DFT results

| formula | symmetry | case | theory | remark | anisotropic ¹⁸⁷Re hyperfine constant b (A∥ = a + 2b) [MHz] |
|---|---|---|---|---|---|
| alpha-alumina | R-3c | Re substitutional on Al (Re(Al)), charge +1, spin 3/2, about C3 symmetry, nucleus: Re with 6 O at 1.98 to 2.02 Å, part of the defect and with the most spin | HSE06 | transition-metal guests' couplings missed their lab check; the orbital term is left out, and may be large | 4.19 |